MgGa₂Se₂Te₂ (C2), Li at the Mg position, 1-in-5 replacement by DFT (LDA) (remark: doubtful: it includes the strain energy of another functional's geometry) -> substitution energy 0.9 eV
beta-Ge3N4 (P63/m), Mn substituting for Ge, 1 in 18 by DFT (r2SCAN) -> calculated E_gap (HOMO-LUMO) 0.343 eV
La₆AlSb₂ (P-62m), (10-10) surface, slab thickness = 7.3 Å by rMS-RPBEl -> density of states within about 0.2 eV of the Fermi energy 1.692 states/eV per atom
Ba₂IrO₆ (Fm-3m) by SevenNet-l3i5 (machine-learned potential) -> cell volume per atom 16 Å^3/atom
Au₃Cu (Pm-3m), Zn at the Au position, 1-in-24 replacement by hybrid DFT (HSE06) -> density of states within about 0.4 eV of the Fermi energy 0.250 states/eV per atom
RhPd₄Ni₄ (I4/mmm), (100) surface, slab thickness = 7.9 Å by DFT (r2SCAN) -> magnetic moment per atom 0.7 μ_B/atom
YPdZnGe₂ (I-4m2), Li at the Pd position, 1-in-5 replacement by r2SCAN+SOC -> substitution energy 0.6 eV
TaCoNi2 (I-4m2), (100) surface, 7.2 Å film by DFT (r2SCAN) -> density of states within about 0.2 eV of the Fermi energy 1.030 states/eV per atom